Calculated properties

Calculations on vacancy-mediated migration of zinc in TaN [P-6m2] (on N's site, paired with a vacancy of N, rich limits set by the pure elements or spontaneous vacancies, ignoring other compounds) with PBEsol on r²SCAN geometries (remark: the same calculation in r2SCAN missed its lab check; may not be converged with the cell's size; diffusion in real samples may be far faster) yield a diffusion activation energy at the equilibrium vacancy concentration under Ta-rich conditions of 4.87 eV and a diffusion activation energy at the equilibrium vacancy concentration under N-rich conditions of 7.54 eV. Calculations on one HF molecule in a-GeSe2 (at one cell's bottleneck, centred 2.47 Å from the nearest atom of the undisturbed glass, closest contact H to Se 2.36 Å) with PBE0-D3(BJ) on r²SCAN+rVV10 geometries (remark: not checked against measurements; a learned potential made the glass; what the saddle joins is unconfirmed; the top is approximate, as no saddle converged) yield an Ea for permeation (highest transition state on the easiest route through the glass vs. the free gas) of 0.01 eV and an activation energy for diffusion, from the most stable site to the top of the easiest path through the glass of 0.50 eV. Calculations on a Si dangling bond (backed by three Si) near the interface of HfO2 on Si(001) (0.7 Å into the Si from interface 2, the lower (001) face of Si against HfO2, total charge 0, reaction: Si-H → H in one of that atom's back bonds) with r²SCAN (remark: one path at one site in one model; the end is hardly a minimum; the products have a lower arrangement; only H's modes are counted, with one too many at the saddle; the same calculation in HSE06 missed its lab check) yield a ΔZPE of the forward barrier for H of -0.041 eV, a ΔE_ZPE‡ (forward, D) of -0.029 eV, a zero-point vibrational energy correction to the reverse activation barrier, ordinary hydrogen (¹H) of -0.027 eV, a zero-point contribution to the barrier of the back reaction with deuterium of -0.019 eV, a zero-point vibrational energy (ZPVE) correction to the energy of reaction, with H of -0.014 eV and a reaction ZPE change, products minus reactants, with D of -0.010 eV. Calculations on N substituting for O in amorphous HfO2 sandwiched between Pt(111) electrodes (8.9 Å from the electrode's outer plane at interface 1, in the amorphous HfO2, at a site bonded to 4 Hf, 9.9×10¹³ per cm²) with HSE (remark: one site in one model; the charge is unsure; includes a false magnetism of the electrode) yield a charge state of the defect when the electrode sets the Fermi level of -1 e.